According to G0W0@r2SCAN, hexagonal Ni2SbTe [No. 187] has an inelastic lifetime τ of 2 eV electrons in the G0W0 approximation of 5.7 fs, an electron IMFP at 2 eV (G0W0) of 4.7 nm, an electron IMFP at 5 eV (G0W0) of 2.4 nm, a G0W0 hole lifetime at 2 eV of 4.0 fs and an inelastic mean free path (IMFP) of 2 eV holes from G₀W₀ of 0.5 nm. According to r2SCAN+U, CaMg3Ti4O12 [Im-3] has a G-modulus of 128 GPa and a Young modulus of 319 GPa.